Calculated properties

monoclinic Hf2S3O (space group P2_1, no. 4), +2.4% biaxial strain in the (001) plane, other dimensions held by DFT (PBE) (remark: doubtful) => E(ε) − E(0) 13.87 meV atom⁻¹
orthorhombic ordered Hf0.25Zr0.75O2 (space group Pmm2, no. 25), +4.5% shear strain between [100] and [010] by DFT (PBE) => average nearest-neighbor distance ⟨dNN⟩ 2.072 Å, distance from zirconium to the closest atom in its first coordination shell 2.073 Å, longest Zr–X distance (X = first-shell neighbor) 2.080 Å